Q: What does r2SCAN+rVV10 with HSE06 band edges give for TiO₂ (101) [I4₁/amd] with a CuS (0001) [P6₃/mmc] overlayer (remark: this method failed a lab check: a barrier's change between two metals on one substrate)?
A: The hole barrier is 3.41 eV.

Task: estimate the r2SCAN with HSE06 band edges result for Re3Lu on amorphous Al2O3 (remark: a learned potential made the glass; doubtful).
Answer: hole barrier 4.90 eV

Task: estimate the r2SCAN with HSE06 band edges result for HfIr on a HfO₂ substrate (remark: a learned potential made the glass; doubtful).
Answer: hole barrier 4.08 eV

Task: estimate the r2SCAN with HSE06 band edges result for MoNi on a ZrO₂ substrate (remark: a learned potential made the glass; doubtful).
Answer: hole barrier 3.71 eV

Task: estimate the r2SCAN with HSE06 band edges result for Co3Sc on amorphous ZrO2 (remark: a learned potential made the glass; doubtful).
Answer: hole barrier 4.11 eV

Task: estimate the r2SCAN with HSE06 band edges result for Ti3Cd on amorphous ZrO2 (remark: a learned potential made the glass; doubtful).
Answer: hole barrier 4.21 eV

Task: estimate the r2SCAN with hybrid band edges result for amorphous AlPrO3 on GaN (remark: a learned potential made the glass; 4f levels left out).
Answer: hole barrier 0.886 eV

Q: What does r2SCAN with HSE06 band edges give for Be₃Co on a ZrO₂ substrate (remark: a learned potential made the glass; doubtful)?
A: The hole barrier is 4.18 eV.

Task: estimate the r2SCAN with HSE06 band edges result for W on a HfSiO₄ substrate (remark: a learned potential made the glass; doubtful).
Answer: hole barrier 4.49 eV

Q: What does r2SCAN with HSE06 band edges give for Pt3La on amorphous SiO2 (remark: a learned potential made the glass; doubtful)?
A: The hole barrier is 5.66 eV.

Task: estimate the r2SCAN with HSE06 band edges result for Al3Y on amorphous Al2O3 (remark: a learned potential made the glass; doubtful).
Answer: hole barrier 4.73 eV

Q: What does r2SCAN with hybrid band edges give for amorphous Hf0.8Zr0.2O2 on 4H-SiC (remark: a learned potential made the glass)?
A: The hole barrier is 2.01 eV.

Q: What does r2SCAN with hybrid band edges give for a film of Nb₀.₈Sc₀.₂O₂.₃ on 4H-SiC (remark: a learned potential made the glass)?
A: The hole barrier is 2.32 eV.

Task: estimate the r2SCAN with HSE06 band edges result for Be3Ti on amorphous Al2O3 (remark: a learned potential made the glass; doubtful).
Answer: hole barrier 4.66 eV

Task: estimate the r2SCAN with HSE06 band edges result for BaNb on amorphous ZrO2 (remark: a learned potential made the glass; doubtful).
Answer: hole barrier 4.37 eV

Task: estimate the r2SCAN with HSE06 band edges result for CrY on an Al₂O₃ substrate (remark: a learned potential made the glass; doubtful).
Answer: hole barrier 4.97 eV

Q: What does r2SCAN with hybrid band edges give for a film of TaO₁.₈₂N₀.₄₅ on 4H-SiC (remark: a learned potential made the glass)?
A: The hole barrier is 1.09 eV.

Task: estimate the r2SCAN with HSE06 band edges result for IrMo on a HfO₂ substrate (remark: a learned potential made the glass; doubtful).
Answer: hole barrier 3.64 eV

Task: estimate the r2SCAN+rVV10 with HSE06 band edges result for a Ta₂Se contact to 1L Bi₂Se₃ (remark: this method failed a lab check: a barrier's change between two contacts, against spectra).
Answer: hole barrier 1.69 eV

Task: estimate the r2SCAN with hybrid band edges result for a film of BeSiO₃ on GaN (remark: a learned potential made the glass).
Answer: hole barrier 1.53 eV

Task: estimate the r2SCAN with HSE06 band edges result for BaPt on amorphous Al2O3 (remark: a learned potential made the glass; doubtful).
Answer: hole barrier 5.02 eV

Task: estimate the r2SCAN+rVV10 with HSE06 band edges result for PoO₂ (110) [Fm3̄m] with a CuAu₃ (110) [Pm3̄m] overlayer (remark: this method failed a lab check: a barrier's change between two metals on one substrate).
Answer: hole barrier 2.16 eV

Q: What does r2SCAN with HSE06 band edges give for AuTc on a ZrO₂ substrate (remark: a learned potential made the glass; doubtful)?
A: The hole barrier is 3.46 eV.

Q: What does r2SCAN with HSE06 band edges give for Ba3Zr on amorphous ZrO2 (remark: a learned potential made the glass; doubtful)?
A: The hole barrier is 4.38 eV.